| Formula | Symmetry | System | Method | Remark | Surface energy per unit area [J/m^2] | observed |
|---|---|---|---|---|---|---|
| orthorhombic SnGeN₂ | Ima2, orthorhombic | (010) face, 11.5 Å slab | PBE | doubtful: it includes the strain energy of another functional's geometry | 1.0 | - |
| InAl2Sb3 | P3m1 | (11-20) surface, 6.7 Å film | PBE | - | 0.5 | - |
| rock-salt SnC | - | (001) face, 11.9 Å slab | LDA | doubtful: it includes the strain energy of another functional's geometry | 0.9 | - |
| rhombohedral V₂MnCoSb₂ | R3m, rhombohedral | (112̄0) face, 6.2 Å slab | LDA | doubtful: it includes the strain energy of another functional's geometry | 2.3 | - |
| hexagonal CaIn₂P₂ | P6₃/mmc, hexagonal | (112̄0) face, 8.0 Å slab | PBEsol | - | 0.9 | - |
| monoclinic HfZrH₄ | C2/m, monoclinic | (010) face, 7.0 Å slab | LDA | doubtful: it includes the strain energy of another functional's geometry | 2.1 | - |
| wurtzite GaAs | P63mc | (10-10) surface, 6.9 Å film | PBE | doubtful: it includes the strain energy of another functional's geometry | 0.5 | GaAs (zinc-blende, F-43m): surface energy 0.86 J/m² ((110) face) |
| zinc-blende GaP | F4̄3m, cubic | (110) face, 7.8 Å slab | PBE+D3(BJ) | - | 1.0 | surface energy 1.5 J/m² (single crystal, (110) face, indentation bend fracture) |
| hexagonal HfZrN₂ | P6̄m2, hexagonal | (112̄0) face, 9.4 Å slab | PET-OMAD-S (machine-learned potential) | - | 2.5 | - |
| hexagonal PdSe | P6₃/mmc, hexagonal | (112̄0) face, 5.7 Å slab | BLYP | doubtful: it includes the strain energy of another functional's geometry | 0.2 | - |
| orthorhombic Ga₂AlAs₃ | Imm2, orthorhombic | (010) face, 6.0 Å slab | PBE | doubtful: it includes the strain energy of another functional's geometry | 0.6 | - |
| Al4PAsSb2 | R3m | (11-20) surface, 6.3 Å film | MACE-MPA-0 (machine-learned potential) | - | 0.5 | - |